Computed values

Task: estimate the PET-OMat-S (machine-learned potential) result for MoCoTi in Imma, No. 74.
Answer: energy of formation -0.10 eV per atom

Task: estimate the PBEsol result for CuRuMo6 in Pm-3, No. 200.
Answer: energy of formation 0.09 eV per atom